Computed values

We ran r²SCAN+rVV10 on LiSrSb (No. 194) and found that its lowest optical vibration at Γ is 81 cm⁻¹, its highest vibration at Γ, with the longitudinal shift is 386 cm⁻¹ and its mean frequency of the polar vibrations is 90 cm⁻¹.
When LiBiCl₄ (No. 14) is calculated with r²SCAN+rVV10, the lowest optical vibration at Γ is -53 cm⁻¹ and the highest vibration at Γ, with the longitudinal shift is 352 cm⁻¹.
We ran r²SCAN+rVV10 on CIPS (CuInP2S6) (Cc) and found that its lowest optical vibration at Γ is 27 cm⁻¹, its highest vibration at Γ, with the longitudinal shift is 598 cm⁻¹ and its mean frequency of the polar vibrations is 111 cm⁻¹.
When InOCl (Pmmn) is calculated with r²SCAN+rVV10, the lowest optical vibration at Γ is 78 cm⁻¹ and the highest vibration at Γ, with the longitudinal shift is 641 cm⁻¹.
When K₅Ti₃O₆F₅ (No. 4) is calculated with r²SCAN+rVV10, the lowest optical vibration at Γ is 17 cm⁻¹ and the highest vibration at Γ, with the longitudinal shift is 828 cm⁻¹.
We ran r²SCAN+rVV10 on LiSrBr₃ (No. 63) and found that its lowest optical vibration at Γ is 62 cm⁻¹, its highest vibration at Γ, with the longitudinal shift is 345 cm⁻¹ and its mean frequency of the polar vibrations is 91 cm⁻¹.
We ran r²SCAN+rVV10 on CsSeCN (No. 99) and found that its lowest optical vibration at Γ is 63 cm⁻¹ and its highest vibration at Γ, with the longitudinal shift is 2101 cm⁻¹.
When ZrGeTe₄ (No. 36) is calculated with r²SCAN+rVV10, the lowest optical vibration at Γ is 42 cm⁻¹ and the highest vibration at Γ, with the longitudinal shift is 240 cm⁻¹.
We ran r²SCAN+rVV10 on Na₃LuF₆ (No. 8) and found that its lowest optical vibration at Γ is 61 cm⁻¹ and its highest vibration at Γ, with the longitudinal shift is 456 cm⁻¹.
We ran r²SCAN+rVV10 on MgP₂O₆ (No. 96) and found that its lowest optical vibration at Γ is 49 cm⁻¹ and its highest vibration at Γ, with the longitudinal shift is 1299 cm⁻¹.
We ran r²SCAN+rVV10 on LiCl (F-43m) and found that its lowest optical vibration at Γ is 338 cm⁻¹, its highest vibration at Γ, with the longitudinal shift is 452 cm⁻¹ and its mean frequency of the polar vibrations is 338 cm⁻¹.
We ran r²SCAN+rVV10 on KSb₄O₆Br (No. 191) and found that its lowest optical vibration at Γ is -33 cm⁻¹ and its highest vibration at Γ, with the longitudinal shift is 750 cm⁻¹.
We ran r²SCAN+rVV10 on RbB₂F₇ (No. 5) and found that its lowest optical vibration at Γ is -36 cm⁻¹ and its highest vibration at Γ, with the longitudinal shift is 1309 cm⁻¹.
When Na₃Al(PO₄)₂ (No. 116) is calculated with r²SCAN+rVV10, the lowest optical vibration at Γ is 69 cm⁻¹ and the highest vibration at Γ, with the longitudinal shift is 1197 cm⁻¹.
When Sn3O4 (C2/m) is calculated with r²SCAN+rVV10, the lowest optical vibration at Γ is 82 cm⁻¹ and the highest vibration at Γ, with the longitudinal shift is 713 cm⁻¹.
When BaGeP2Se6 (P21) is calculated with r²SCAN+rVV10, the lowest optical vibration at Γ is 39 cm⁻¹, the highest vibration at Γ, with the longitudinal shift is 487 cm⁻¹ and the mean frequency of the polar vibrations is 73 cm⁻¹.